Calculated properties

## O6Pb2SbTm (space group C2/m, No. 12)
r2SCAN results
valence-band separation Ev1 − Ev2: 0.38 eV

## CuScSnTe3 (space group P21/m, No. 11)
r2SCAN+rVV10 results
valence-band separation Ev1 − Ev2: 0.00 eV

## Ba2GaS5Y (space group Cmc21, No. 36)
r2SCAN+rVV10 results
valence-band separation Ev1 − Ev2: 0.00 eV

## CuNaSe3Zr (space group Pnma, No. 62)
r2SCAN results
valence-band separation Ev1 − Ev2: 0.00 eV

## KLuPo2 (space group P63/mmc, No. 194)
r2SCAN+rVV10 results
valence-band separation Ev1 − Ev2: 0.00 eV

## Cd2La2O2PSb (space group P4mm, No. 99)
r2SCAN results
valence-band separation Ev1 − Ev2: 0.00 eV

## C7H10F6O4 (space group C2/c, No. 15)
r2SCAN+rVV10 results
valence-band separation Ev1 − Ev2: 0.00 eV

## MgZnTe2 (space group Pna21)
r2SCAN+rVV10 results
valence-band separation Ev1 − Ev2: 0.00 eV

## C4H6N4O4 (space group P-1)
r2SCAN+rVV10 results
valence-band separation Ev1 − Ev2: 0.26 eV

## AuS2Sc (space group P2/c, No. 13)
r2SCAN results
valence-band separation Ev1 − Ev2: 0.03 eV

## HfNa6O5 (space group I4mm, No. 107)
r2SCAN results
valence-band separation Ev1 − Ev2: 0.38 eV

## CsLaPo2 (space group R-3m, No. 166)
r2SCAN+rVV10 results
valence-band separation Ev1 − Ev2: 0.00 eV

## AtLaS (space group R-3m, No. 166)
r2SCAN+rVV10 results
valence-band separation Ev1 − Ev2: 0.31 eV

## C15H15NO5 (space group P-1, No. 2)
r2SCAN+rVV10 results
valence-band separation Ev1 − Ev2: 0.01 eV

## ScVO4 (space group Cmcm)
r2SCAN results
valence-band separation Ev1 − Ev2: 0.00 eV

## KS6SbTe2 (space group R3, No. 146)
r2SCAN+rVV10 results
valence-band separation Ev1 − Ev2: 0.28 eV

## BKSe3 (space group Cc, No. 9)
r2SCAN+rVV10 results
valence-band separation Ev1 − Ev2: 0.38 eV

## Hf3N2O3 (space group Cm, No. 8)
r2SCAN results
valence-band separation Ev1 − Ev2: 0.06 eV

## ordered Rb2AgSb0.5P0.5 (space group Amm2, No. 38)
r2SCAN+rVV10 results
valence-band separation Ev1 − Ev2: 0.26 eV

## BaS2 (barium disulfide) (space group Immm, No. 71)
r2SCAN+rVV10 results
valence-band separation Ev1 − Ev2: 0.50 eV

## Cl6InLi2Na (space group R3, No. 146)
r2SCAN results
valence-band separation Ev1 − Ev2: 0.00 eV

## ErNa2PrTe4 (space group P2/m, No. 10)
r2SCAN+rVV10 results
valence-band separation Ev1 − Ev2: 0.00 eV

## Br2ErO2Y (space group P4mm, No. 99)
r2SCAN+rVV10 results
valence-band separation Ev1 − Ev2: 0.05 eV

## elpasolite AgBr6Cs2Sc
r2SCAN+rVV10 results
valence-band separation Ev1 − Ev2: 0.00 eV

## CaCu2O4 (space group I41/a)
r2SCAN results
valence-band separation Ev1 − Ev2: 0.05 eV

## C8H8O6Zn (space group C2/c, No. 15)
r2SCAN+rVV10 results
valence-band separation Ev1 − Ev2: 0.00 eV

## C16H11NOS2 (space group P-1, No. 2)
r2SCAN+rVV10 results
valence-band separation Ev1 − Ev2: 0.07 eV

## GeHgNa2O4 (space group Pmn21, No. 31)
r2SCAN results
valence-band separation Ev1 − Ev2: 0.00 eV

## Br4O12Pb6Te4 (space group C2/m, No. 12)
r2SCAN results
valence-band separation Ev1 − Ev2: 0.00 eV

## ordered RbMg0.5Zn0.5P (space group Ibam, No. 72)
r2SCAN+rVV10 results
valence-band separation Ev1 − Ev2: 0.00 eV

## CuBeGaSe3 (space group Cm)
r2SCAN results
valence-band separation Ev1 − Ev2: 0.40 eV

## GaNaO4Zn2 (space group I-42m, No. 121)
r2SCAN results
valence-band separation Ev1 − Ev2: 0.10 eV